Calculated properties

CsMnFeS3 (cesium manganese iron sulfide) [C222_1]; HSE; net spin moment 0.00 μB per atom
rhombohedral Sb2Te3; GGA-PBE; net spin moment 0.00 μB per atom
EuPO3 [P-3m1]; r²SCAN+rVV10 (remark: the magnetic order is undecided); net spin moment 1.40 μB per atom
SrTa2O6 (strontium tantalum oxide) [P6_3/mcm]; r²SCAN; net spin moment 0.00 μB per atom
ScZnSi (scandium zinc silicide) [Pnma]; r²SCAN; net spin moment 0.00 μB per atom
Li-Lu-Pt-In compound LiLuPtIn [F-43m]; GGA-PBEsol; net spin moment 0.00 μB per atom
Ba3Si2B6O16 [P-1]; r²SCAN; net spin moment 0.00 μB per atom
RbAuSe3 (rubidium gold selenide) [C2/c]; r²SCAN+rVV10; net spin moment 0.00 μB per atom
AgS2Cl6 [P-1]; r²SCAN+rVV10; net spin moment 0.00 μB per atom
Ba2HgO2I2 [C2/m]; r²SCAN; net spin moment 0.00 μB per atom
Li-Y-Sc-Ir compound LiYScIr [F-43m]; r²SCAN; net spin moment 0.00 μB per atom
MnPtF6 (manganese platinum fluoride) [Fm-3m]; r²SCAN; net spin moment 0.00 μB per atom